Calculations on the Sr_{Al} defect in In₃AlAs₄ [P4̄3m, #215] (alloy with ordered site occupancies) with HSE06 (remark: a further charge may be stable; not checked against measurements) yield a most positive thermodynamically stable charge state of 0.00 e and a lowest thermodynamically stable charge state of -1 e. Calculations on the Agᵢ defect in hafnium zirconate [Cmmm, #65] with r²SCAN with HSE06 band edges (remark: a further charge may be stable; a lower state may be missing; the carriers may be the host's own) yield a most positive thermodynamically stable charge state of 3 e and a lowest thermodynamically stable charge state of -1 e. With HSE06, we obtain for the Agᵢ defect in tetragonal barium titanium oxide (remark: the perfect host is probably unstable at 0 K; a further charge may be stable; a lower state may be missing; this method missed its lab check) a most positive thermodynamically stable charge state of 3 e and a lowest thermodynamically stable charge state of 0.00 e. Calculations on the Au_{Ga} defect in Ga₃AlP₄ [P4̄3m, #215] (alloy with ordered site occupancies) with HSE06 (remark: a charge may not be stable) yield a most positive thermodynamically stable charge state of 1 e. Calculations on the Tiᵢ defect in cubic scandium(III) oxide [Ia3̄, #206] with HSE06 (remark: a lower state may be missing; this method missed its lab check) yield a most positive thermodynamically stable charge state of 4 e and a lowest thermodynamically stable charge state of -1 e. With r²SCAN with HSE06 band edges, we obtain for the Coᵢ defect in InAl₃P₄ [P4̄3m, #215] (alloy with ordered site occupancies) (remark: a lower state may be missing) a most positive thermodynamically stable charge state of 2 e and a lowest thermodynamically stable charge state of -1 e. Calculations on the Cu_{Mg} defect in MgZn₇Se₈ [F4̄3m, #216] (alloy with ordered site occupancies) with HSE06 (remark: a further charge may be stable; this method missed its lab check) yield a most positive thermodynamically stable charge state of 0.00 e and a lowest thermodynamically stable charge state of -1 e. Calculations on the Sn_{Sb} defect in GaAlSb₂ [P4̄m2, #115] (alloy with ordered site occupancies) with DD-RSH-CAM (remark: this method missed its lab check) yield a most positive thermodynamically stable charge state of 0.00 e and a lowest thermodynamically stable charge state of -1 e. Calculations on the Al_{Dy} defect in cubic dysprosium(III) oxide (8a site, CN = 6 (O), d_avg = 2.28 Å) with HSE06 (remark: a charge may not be stable; the carriers may be the host's own; a further charge may be stable) yield a most positive thermodynamically stable charge state of 3 e. With r²SCAN with HSE06 band edges, we obtain for Br on O's site in YAG (Y3Al5O12) [Ia-3d] (remark: a further charge may be stable; a charge may not be stable; the carriers may be the host's own; this method missed its lab check) a most positive thermodynamically stable charge state of 5 e. With r²SCAN with HSE06 band edges, we obtain for the Feᵢ defect in Al₈SbAs₇ [F4̄3m, #216] (alloy with ordered site occupancies) (remark: a lower state may be missing; a further charge may be stable; a charge may not be stable) a most positive thermodynamically stable charge state of 2 e. Calculations on the Znᵢ defect in Mg₃CdTe₄ [P4̄3m, #215] (alloy with ordered site occupancies) with r²SCAN+rVV10 with HSE06 band edges (remark: a lower state may be missing; a further charge may be stable) yield a most positive thermodynamically stable charge state of 2 e and a lowest thermodynamically stable charge state of 0.00 e. With r²SCAN+rVV10 with HSE06 band edges, we obtain for the Mnᵢ defect in 3R-molybdenum(IV) sulfide [R3m, #160] (remark: a lower state may be missing; a further charge may be stable) a most positive thermodynamically stable charge state of 2 e. With HSE06, we obtain for the Sn_{P} defect in GaAl₃P₄ [P4̄3m, #215] (alloy with ordered site occupancies) (remark: a charge may not be stable; not checked against measurements) a most positive thermodynamically stable charge state of 2 e. With DD-RSH-CAM, we obtain for the Fe_{Al} defect in Al₄Sb₃As [P4̄3m, #215] (alloy with ordered site occupancies) (remark: this method missed its lab check) a most positive thermodynamically stable charge state of 0.00 e and a lowest thermodynamically stable charge state of -1 e. With r²SCAN with HSE06 band edges, we obtain for Mn on B's site in cubic BAs [F-43m] (remark: a further charge may be stable; this method missed its lab check) a most positive thermodynamically stable charge state of 1 e and a lowest thermodynamically stable charge state of -1 e. Calculations on Ti on Zn's site in MgZnSe2 [P-4m2] (an ordered alloy) with r²SCAN+rVV10 with HSE06 band edges (remark: this method missed its lab check) yield a most positive thermodynamically stable charge state of 2 e and a lowest thermodynamically stable charge state of 0.00 e. Calculations on the Ruᵢ defect in BiSbTe₃ [P2/m, #10] (alloy with ordered site occupancies) with HSE06 (remark: a lower state may be missing; this method missed its lab check) yield a most positive thermodynamically stable charge state of 2 e. Calculations on C on In's site in InAl3As4 [P-43m] (an ordered alloy) with r²SCAN with HSE06 band edges (remark: this method missed its lab check) yield a most positive thermodynamically stable charge state of 1 e and a lowest thermodynamically stable charge state of -1 e. With DD-RSH-CAM, we obtain for the F_{O} defect in MgZnO₂ [Pmc2₁, #26] (ordered alloy, substitution at a 2a site surrounded by 2 magnesium and 2 zinc atoms, on average 1.98 Å away) (remark: this method missed its lab check) a most positive thermodynamically stable charge state of 1 e and a lowest thermodynamically stable charge state of 0.00 e. Calculations on Na on Al's site in GaAl7N8 [Cm] (an ordered alloy, on the 2a site with 4 N neighbours at a mean 1.90 Å) with DD-RSH-CAM (remark: a further charge may be stable) yield a most positive thermodynamically stable charge state of 1 e. With r²SCAN with HSE06 band edges, we obtain for Be on Ce's site in ceria (CeO2) [Fm-3m] a most positive thermodynamically stable charge state of 4 e and a lowest thermodynamically stable charge state of -2 e. Calculations on the Pᵢ defect in orthorhombic yttrium trifluoride [Pnma, #62] with r²SCAN with HSE06 band edges (remark: a lower state may be missing; a further charge may be stable) yield a most positive thermodynamically stable charge state of 5 e. With r²SCAN with HSE06 band edges, we obtain for the Ru_{Si} defect in hafnium orthosilicate [I4₁/amd, #141] (remark: a charge may not be stable; a further charge may be stable; the carriers may be the host's own) a most positive thermodynamically stable charge state of 3 e. With DD-RSH-CAM, we obtain for the Mg_{Sn} defect in dizinc stannate [P4₁22, #91] (remark: the carriers may be the host's own; a charge may not be stable) a most positive thermodynamically stable charge state of 2 e. Calculations on Br_ad on free-standing ML 2H-MoSe₂ with dielectric-dependent range-separated hybrid r²SCAN yield a maximum stable defect charge q_max of 1 e and a minimum stable charge state of -1 e. With HSE06, we obtain for vanadium substituting for Si in silicon carbodiimide nitride [Aea2, #41] (remark: this method missed its lab check) a most positive thermodynamically stable charge state of 1 e. With DD-RSH-CAM, we obtain for interstitial Ni in rhombohedral LaAlO3 [R-3c] (remark: a lower state may be missing; the carriers may be the host's own; a charge may not be stable; a further charge may be stable; this method missed its lab check) a most positive thermodynamically stable charge state of 4 e. Calculations on the Re_{Al} defect in aluminium antimonide with r²SCAN+rVV10 with HSE06 band edges (remark: a charge may not be stable) yield a most positive thermodynamically stable charge state of 2 e. Calculations on Mn on Ge's site in rutile GeO2 [P42/mnm] with HSE06 (remark: this method missed its lab check) yield a most positive thermodynamically stable charge state of 0.00 e and a lowest thermodynamically stable charge state of -1 e. With r²SCAN with HSE06 band edges, we obtain for the Cr_{In} defect in InAlP₂ [P4̄m2, #115] (remark: this method missed its lab check) a most positive thermodynamically stable charge state of 1 e. With r²SCAN with HSE06 band edges, we obtain for interstitial Li in luzonite Ga3AlAs4 [P-43m] (an ordered alloy) (remark: a lower state may be missing) a most positive thermodynamically stable charge state of 1 e and a lowest thermodynamically stable charge state of 0.00 e.